[HSE06 (partly with r2SCAN force constants) + T-matrix and Boltzmann transport] 4H-SiC, Cd atom occupying a Si lattice site, 4H polytype, hexagonal (h) Si site, charge +1, 3 unpaired electrons, no free-carrier scattering, 1e20 defects/cm³, 300 K, relaxation-time approximation (remark: the same calculation in r2SCAN missed its lab check on dopants that give free carriers; the defect's scattering is probably a little low; leaves out scattering by the defect's spin or reorientation; from a small supercell, whose images affect the defect strongly): 50% accumulation frequency of the lattice thermal conductivity = 2.7 THz, phonon mean free path (MFP) at which cumulative κ reaches 50% of the total = 260 nm
[HSE06 (partly with r2SCAN force constants) + T-matrix and Boltzmann transport] GaAs, interstitial C atom, neutral, 2 unpaired electrons, 1e20 defects/cm³, 300 K, relaxation-time approximation (remark: the same calculation in r2SCAN missed its lab check; leaves out scattering by the defect's spin or reorientation; from a small supercell, whose images affect the defect strongly; rough, as an atom is too loosely held to be harmonic): 50% accumulation frequency of the lattice thermal conductivity = 1.5 THz, phonon mean free path (MFP) at which cumulative κ reaches 50% of the total = 180 nm
[r2SCAN + T-matrix and Boltzmann transport] zinc-blende ZnSe (space group F-43m), vacancy on Zn's site, charge -2, no free-carrier scattering, 1e20 defects/cm³, 300 K, relaxation-time approximation (remark: this method missed its lab check on dopants that give free carriers; the defect's scattering is probably a little low; a lower structure may have been missed; this charge state may not be the stable one): 50% accumulation frequency of the lattice thermal conductivity = 1.1 THz, phonon mean free path (MFP) at which cumulative κ reaches 50% of the total = 150 nm
[PBEsol (partly with r2SCAN force constants) + T-matrix and Boltzmann transport] InP, interstitial C atom, charge +2, no free-carrier scattering, 1e20 defects/cm³, 300 K, relaxation-time approximation (remark: the same calculation in r2SCAN missed its lab check on dopants that give free carriers; the defect's scattering is probably a little low; from a small supercell, whose images affect the defect strongly): 50% accumulation frequency of the lattice thermal conductivity = 0.76 THz, phonon mean free path (MFP) at which cumulative κ reaches 50% of the total = 200 nm